{"compound": "Nb on W's site beside P on S's site in free-standing monolayer 2H-WS2", "method": "HSE06 hybrid DFT", "remark": "such sites, shapes and spins missed their lab check", "total spin magnetisation (q = +1) [μ_B]": 3, "distance from Nb to the nearest P atom, charge state q = +1 [Å]": 2.44, "Bader partial charge on the Nb atom, cell charge +1 [e]": 1.65, "distance from P to the nearest W atom, charge state q = +1 [Å]": 2.41, "Bader partial charge on the P atom, cell charge +1 [e]": -0.56, "distance from Nb to the nearest S atom, charge state q = 0 [Å]": 2.42}
{"compound": "silicon dangling bond back-bonded to three N atoms with an H atom added, near the interface of Si₃N₄ on the polar faces of GaN", "system": "5.1 Å from the N-face GaN (0001̄) interface (interface 2) into the amorphous Si₃N₄", "method": "HSE06 hybrid DFT", "remark": "one site in one model", "net spin polarization N↑ − N↓ in charge state 0 [μ_B]": 0.00}
{"compound": "As dangling bond (backed by one As, one Ga and one In) with added SH near the interface of Al₂O₃ on As-terminated In₀.₅Ga₀.₅As(001)", "system": "depth 1.3 Å in In₀.₅Ga₀.₅As from interface 2, between its lower As-terminated (001) face and Al₂O₃", "method": "HSE06 hybrid DFT", "remark": "one site in one model; the passivant doesn't stay bonded at the defect; the defect moves or rebonds away from this site; its depth differs with its charge", "net spin polarization N↑ − N↓ in charge state -1 [μ_B]": 1, "highest Hirshfeld atomic spin density, on As, q = -1 [μ_B]": 0.65}
{"compound": "O vacancy with added 2 F near the interface of SiO2 on Si0.75Ge0.25(001) strained to Si", "system": "0.4 Å from interface 1 on the amorphous SiO₂ side", "method": "HSE06 hybrid DFT", "remark": "one site in one model", "net spin polarization N↑ − N↓ in charge state +2 [μ_B]": 0.00}
{"compound": "an O vacancy near the interface of GeO2 on Ge(111)", "system": "4.7 Å into the amorphous GeO2 from interface 1, at a site bonded to 2 Ge", "method": "HSE06 hybrid DFT", "remark": "one site in one model", "net spin polarization N↑ − N↓ in charge state +2 [μ_B]": 0.00, "shortest Ge–Ge internuclear distance across the vacancy with defect charge q = +2 [Å]": 5.02}
{"compound": "a C vacancy with added H near the interface of SiO2 on the polar faces of 4H-SiC", "system": "3.8 Å into the 4H-SiC from interface 1, the Si face, (0001), of 4H-SiC against SiO2", "method": "HSE06 hybrid DFT", "remark": "one site in one model; the passivant doesn't stay bonded at the defect", "net spin polarization N↑ − N↓ in charge state -1 [μ_B]": 0.00, "closest-neighbor bond length of the H atom, to C, charge state -1 [Å]": 1.105, "IAO partial charge on H (charge state -1) [e]": 0.17}
{"compound": "H_i close to the Si(001)–HfSiO₄ boundary", "system": "lower Si(001)/a-HfSiO₄ interface 2, 7.6 Å into the HfSiO₄, coordinated to 1 O at q = +1, to 1 Si at q = -1", "method": "HSE06 hybrid DFT", "remark": "one site in one model", "net spin polarization N↑ − N↓ in charge state +1 [μ_B]": 0.00, "closest-neighbor bond length of the H atom, to O, charge state +1 [Å]": 0.964, "IAO partial charge on H (charge state +1) [e]": 0.42}
{"compound": "defect complex of an oxygen vacancy and an added nitrogen atom near the a-SiO₂/a-InGaZnO₄ heterointerface", "system": "0.8 Å from interface 1 on the amorphous InGaZnO₄ side", "method": "HSE06 hybrid DFT", "remark": "one site in one model", "net spin polarization N↑ − N↓ in charge state +5 [μ_B]": 0.00, "closest-neighbor bond length of the N atom, to O, charge state +5 [Å]": 1.216, "IAO partial charge on N (charge state +5) [e]": 0.36}